Computed values

With PBEsol, we obtain for TaRhCo2 (P4/mmm, tetragonal) (-0.75% (100) biaxial strain) a lowest zone-center optical phonon frequency (negative if imaginary) of 142.6 cm-1.